Computed values

| formula | method | remark | result |
|---|---|---|---|
| free-standing h-BN monolayer with an H adatom | rev-vdW-DF2 | - | ground-state charge for electron chemical potential at midgap -1 e |
| free-standing 2H-WSe₂ monolayer with N at the Se site | r2SCAN+rVV10 | - | ground-state charge for electron chemical potential at midgap -1 e |
| free-standing 2H-MoSe₂ monolayer with Pt at the Se site | r2SCAN+rVV10 | - | ground-state charge for electron chemical potential at midgap 0.00 e |
| H-adatom-decorated Cr_Mo in isolated 1L 2H-MoS₂ | dielectric-dependent range-separated hybrid r2SCAN | - | ground-state charge for electron chemical potential at midgap 0.00 e; stable charge state, max. 1 e; lowest thermodynamically stable charge state -1 e |
| tin ad-atom on a free-standing GaS sheet one layer thick | HSE06 hybrid DFT | - | ground-state charge for electron chemical potential at midgap 1 e; stable charge state, max. 2 e; lowest thermodynamically stable charge state -1 e |
| tungsten-for-sulfur substitution paired with a neighbouring sulfur vacancy within the same sulfur sublayer of free-standing 1L 2H-WS₂ | r2SCAN+rVV10 | - | ground-state charge for electron chemical potential at midgap 0.00 e |
| V_Sn defect in a suspended 1T-SnS₂ monolayer | r2SCAN+rVV10 | a further charge may be stable | ground-state charge for electron chemical potential at midgap 0.00 e |
| free-standing 2H-MoTe₂ monolayer with Hf at the Mo site | r2SCAN+rVV10 | - | ground-state charge for electron chemical potential at midgap -1 e |
| S adatom on freestanding monolayer 1T-ZrS₂ | HSE06 hybrid DFT | - | ground-state charge for electron chemical potential at midgap 0.00 e; stable charge state, max. 2 e; lowest thermodynamically stable charge state -2 e |
| interstitial nickel within the layer of free-standing single-layer 1T-PtSe₂ | HSE06 hybrid DFT | a charge is only barely stable | ground-state charge for electron chemical potential at midgap 0.00 e; stable charge state, max. 1 e; lowest thermodynamically stable charge state -1 e |
| O on S's site in free-standing monolayer GeS (puckered) | rev-vdW-DF2 | - | ground-state charge for electron chemical potential at midgap 0.00 e |
| substitutional Sb on the Sn site in freestanding SnO monolayer | dielectric-dependent range-separated hybrid r2SCAN | a further charge may be stable | ground-state charge for electron chemical potential at midgap 1 e; stable charge state, max. 1 e; lowest thermodynamically stable charge state -2 e |
| Ti substituting for an inner S atom in freestanding single-layer TiS₃ | rev-vdW-DF2 | - | ground-state charge for electron chemical potential at midgap 1 e |
| adsorbed Pd adatom on a free-standing pentagonal PdSe₂ sheet one layer thick | r2SCAN+rVV10 | - | ground-state charge for electron chemical potential at midgap 0.00 e |
| O adatom on freestanding monolayer 1T-HfSe₂ | dielectric-dependent range-separated hybrid r2SCAN | - | ground-state charge for electron chemical potential at midgap 0.00 e; stable charge state, max. 0.00 e; lowest thermodynamically stable charge state -2 e |
| interstitial Zr inside the layer in free-standing monolayer 1T-ZrSe2 | rev-vdW-DF2 | a further charge may be stable | ground-state charge for electron chemical potential at midgap 1 e |
| an adatom of In on free-standing monolayer InSe | dielectric-dependent range-separated hybrid r2SCAN | - | ground-state charge for electron chemical potential at midgap 1 e; stable charge state, max. 1 e; lowest thermodynamically stable charge state -1 e |
| Zn on Ga's site in free-standing monolayer GaTe | dielectric-dependent range-separated hybrid r2SCAN | - | ground-state charge for electron chemical potential at midgap -1 e; stable charge state, max. 1 e; lowest thermodynamically stable charge state -1 e |
| Mg on Si's site in free-standing monolayer MoSi2N4 | dielectric-dependent range-separated hybrid r2SCAN | - | ground-state charge for electron chemical potential at midgap -1 e; stable charge state, max. 0.00 e; lowest thermodynamically stable charge state -2 e |
| adsorbed H adatom on a free-standing pentagonal PdS₂ sheet one layer thick | rev-vdW-DF2 | - | ground-state charge for electron chemical potential at midgap 0.00 e |
| free-standing 2H-WTe₂ monolayer with C at the Te site | HSE06 hybrid DFT | - | ground-state charge for electron chemical potential at midgap 0.00 e; stable charge state, max. 0.00 e; lowest thermodynamically stable charge state -1 e |